DFT results

potassium telluride (KTe) in Pbam, at the lattice parameters of RbTe | SG4 (remark: without LO-TO splitting) | highest Γ-point phonon frequency 151 1/cm